At the r2SCAN+rVV10 level, the Al(111)/wz-Al0.67Sc0.33N(0001)/Al(111) heterostructure under short-circuit conditions (8 cation planes thick, ordered alloy with zigzag chains of the rarer cation, fcc Al strained to fit the film, abrupt single-domain model, polarized from bottom to top, with one N vacancy in the outermost layer at the top interface, one per 55 Å², neutral cell) (remark: not checked against measurements; an electrode reconstructed) shows a vacancy formation energy (relative to N2 at 0 K, uncorrected) of 4.00 eV, a number of electrons that the defect gives the bottom electrode's own atoms (Bader) of 0.04 and a number of electrons that the defect gives the top electrode's own atoms (Bader) of -0.06.